Within r2SCAN, orthorhombic Al₉Au₂Ba₃ (space group Immm) is found to have a shortest Au–Al bond length of 2.60 angstrom, an Al–Al nearest-neighbor distance of 2.65 angstrom, a shortest Ba–Al bond length of 3.42 angstrom and a Ba–Ba nearest-neighbor distance of 3.82 angstrom. Within r2SCAN, orthorhombic PtVB (space group Cmcm) is found to have a B–B nearest-neighbor distance of 1.72 angstrom, a shortest V–B bond length of 2.24 angstrom and a shortest Pt–B bond length of 2.28 angstrom. Within r2SCAN, orthorhombic Ir₃Fe (space group Pmmn) is found to have a shortest Fe–Ir bond length of 2.67 angstrom. Ba4PaRu3O12 (space group Cm) was studied in r2SCAN, where its shortest Ru–O bond length equals 1.98 angstrom, its shortest Pa–O bond length equals 2.15 angstrom and its shortest Ba–O bond length equals 2.74 angstrom.